DFT results

| crystal | space group | case | method | calculated energy band gap [eV] | measured |
|---|---|---|---|---|---|
| B-Nb2O5 | C2/c | - | PBE+D3(BJ) | 2.63 | Nb2O5 (amorphous): band gap 3.4 eV |
| Li4AgBr5 | R-3m | - | GGA-PBE | 2.95 | - |
| trigonal Zn₂BeS₂Se | P3m1 | - | GGA-PBEsol | 1.95 | - |
| hexagonal SnPbSSe | P6̄m2 | - | MS2 | 0.46 | - |
| WMo | Pmm2 | +2.4% uniaxial strain along [010] | r²SCAN | 0.00 | - |
| tetragonal SnTi₂PbO₆ | P4/mmm | under 12 GPa | HSE | 2.13 | - |
| In2NBr | P-6m2 | - | rVV10 | 0.00 | - |
| LiScCu2O4 | P4/mmm | - | AM05 | 0.00 | - |
| monoclinic cesium dihydrogen arsenate (CsH₂AsO₄) | P2₁/m | uniaxial ε_[100] = +1%, ε⊥ = 0 | HSE06@PBE | 5.66 | - |
| monoclinic GaHgS₂Cl | P2/m | keeping the CdGaS₂Cl lattice | PBE0@PBE | 1.56 | - |
| PtNi3Si4 | Pm | - | WC | 0.00 | - |
| Mn3Co4Ni | Amm2 | - | GGA-PBE | 0.00 | - |